First-principles data

Task: estimate the DFT-r2SCAN result for a Zr substitutional on Nb (site 2 of 3) in C2NbSi in #156 (1 in 9).
Answer: N(E) within ~0.4 eV of EF 0.317 states/eV per atom

Task: estimate the WC result for ordered Hf0.5Zr0.5H2 in #12.
Answer: N(E) within ~0.4 eV of EF 0.226 states/eV per atom

Task: estimate the DFT-PBEsol result for an As substitutional on Sn (next to 2 Si and 2 Sn) in ordered Si0.5Ge0.125Sn0.375 in #3 (8.33% As) (remark: doubtful).
Answer: N(E) within ~0.4 eV of EF 0.150 states/eV per atom

Task: estimate the DFT-PBEsol result for a neutral S-on-Se antisite in YbTlSSe in R3m (28-atom cell).
Answer: N(E) within ~0.4 eV of EF 1.321 states/eV per atom